DFT results

Compound  Space group  Theory  Bulk modulus [GPa]
Al₄CoRh₅  P4/mmm, tetragonal  PET-OMat-S (machine-learned potential)  195
Ca3HfTi2Ir3Ga3  Imm2  r2SCAN  132
InCo₃Sc₂  P6₃/mmc, hexagonal  PET-OMat-S (machine-learned potential)  113
GdCo9Si2  I41/amd  PBEsol  199